DFT results

| formula | symmetry | case | functional | remark | Ta-rich activation energy for diffusion via equilibrium vacancies [eV] | N-rich activation energy for diffusion via equilibrium vacancies [eV] |
|---|---|---|---|---|---|---|
| TaN | No. 189 | vacancy-assisted Mo migration, on Ta's site, paired with a vacancy of Ta, rich limits set by the pure elements or spontaneous vacancies, ignoring other compounds | r2SCAN | this method missed its lab check; may not be converged with the cell's size; diffusion in real samples may be far faster | 6.73 | 4.03 |